Computed values

(50-51) twin grain boundary in WC-structure TaN by PBEsol (remark: not checked against measurements; a lower structure may exist) → separation work 4.02 J m⁻²